Calculated properties

With r2SCAN meta-GGA, we obtain for ordered Mg0.5Cd0.5O in R-3m (at 600 K) a cubic anharmonic force as a percentage of the harmonic force at classical thermal displacements of 24, a percentage share of four-phonon interactions in the scattering of heat-conducting phonons of 15 and a percentage of lattice thermal conductivity from wave-like tunnelling of 11. With r2SCAN meta-GGA, we obtain for Ba2AgF8 in Immm (at 300 K) a cubic anharmonic force as a percentage of the harmonic force at classical thermal displacements of 27, a percentage share of four-phonon interactions in the scattering of heat-conducting phonons of 17 and a percentage of lattice thermal conductivity from wave-like tunnelling of 21.